First-principles data

an In vacancy near the interface of amorphous HfO2 on amorphous In2O3, 3.0 Å into the amorphous In2O3 from interface 1 by r²SCAN (remark: one site in one model; one charge is only metastable; the glass itself may hold the carrier; includes a wider rearrangement of the stack; the same calculation in HSE06 missed its lab check) -> Fermi level above the amorphous In2O3 VBM at which charge states -1 and -2 have equal formation energy 2.07 eV, Fermi level above the amorphous In2O3 VBM at which charge states -1 and -3 have equal formation energy 1.24 eV